DFT results

## process MoO2F2(g) + e⁻ → MoOF2(g) + O⁺(g) + 2e⁻
CCSD(T)//ωB97X-D3(BJ) results
remark: not checked against measurements; a large triples correction
thermodynamic threshold (T = 0 K): 19.93 eV